Computed values

HSE06+D3 predicts that a sheet of Mg2BrI3 in Pm (1 layer) has a valence band maximum below the vacuum level of 7.00 eV.